{"formula": "Zn4TeSe3", "sg": "P-43m", "xc": "DFT (PBEsol)", "formation energy from the elements [eV/atom]": -0.6}
{"formula": "Ti4CN3", "sg": "P4/mmm", "xc": "WC", "formation energy from the elements [eV/atom]": -1.7}
{"formula": "InGaN2", "sg": "I-42d", "xc": "PET-OMAD-S (machine-learned potential)", "formation energy from the elements [eV/atom]": -0.3}
{"formula": "LiLuO2 (lithium lutetium oxide)", "sg": "I41/amd", "xc": "MACE-MPA-0 (machine-learned potential)", "formation energy from the elements [eV/atom]": -3.2}